Computed values

When indium incorporated on the gallium sublattice (site 2 of 3) in Ca2Zn3Ga4Si [C222] (1 out of 12) is calculated with r2SCAN+SOC, the N(E) within ~0.4 eV of EF is 0.232 states/eV per atom.
When ScTaO4 [I4_1/a] is calculated with DFT (PBEsol), the εs is 66.3.
When a thin film exposing the (001) face of CrIr2 (~8 Å slab cut parallel to {0001} of the hexagonal parent structure, with Pd occupying the outermost Ir sites) is calculated with DFT (PBEsol), the N(E) within ~0.2 eV of EF is 1.025 states/eV per atom, the electron spin polarization in an energy window around EF is 0.93 % and the largest single-site spin moment (m_max) is 2.163 μ_B.
When a thin film exposing the (001) face of FeRh2Al8 (ca. 11 Å thick, in the ordered crystal's own setting, outermost Al sites occupied by Si) is calculated with r2SCAN meta-GGA (remark: doubtful), the electron work function is 4.40 eV.
When ordered Ba0.5Ca0.5Al2Se2Te2 [C222] is calculated with mBEEF, the formation energy per atom is -1.19 eV atom⁻¹.
We ran r2SCAN meta-GGA on the (110) surface of Mg2NF [I41/amd] (4.4 Å film) and found that its computed VBM–CBM gap is 0.42 eV.
We ran SG4 on LaAgF4 [P4/mmm] and found that its electron effective mass is 0.60 m_e.
We ran DFT (PBEsol) on the (0001) Ti3W4 surface [R-3m] (6.3 Å thin film) and found that its computed VBM–CBM gap is 0.00 eV.
We ran MACE-MPA-0 (machine-learned potential) on bismuth incorporated on the tellurium sublattice (site 2 of 7) in CdHg6Te7 [Cm] (1 out of 21) and found that its substitutional energy is 1.07 eV.
We ran r2SCAN+SOC on the (110) surface of Sc5Se4S [I4/m] (12.0 Å film) and found that its N(E) within ~0.2 eV of EF is 0.486 states/eV per atom.
When a thin film exposing the (110) face of ZrAg4 (thickness ≈ 14 Å, indexed as {210} in the underlying cubic cell) is calculated with vdW-DF-cx, the electron work function is 4.32 eV.
We ran DFT (PBEsol) on ordered Cd0.6Zn0.4Te0.8Se0.2 [Cm] and found that its B0 is 46 GPa.